DFT results

When an In atom (bonded to 5 O; to 6 O without the defect; 2.37 Å from the defect) at an O vacancy (charge +2; the missing O was bonded to 2 In and 2 Zn; nearest metals Zn at 2.2 Å, In at 2.3 Å, In at 2.4 Å, Zn at 2.5 Å and Zn at 3.4 Å) in amorphous InGaZnO4 is calculated with DFT-r2SCAN (remark: such values missed their lab check, which had only other elements; a learned potential made the glass), the QCC C_Q for In-115 is -161 MHz and the electric field gradient asymmetry parameter is 0.68.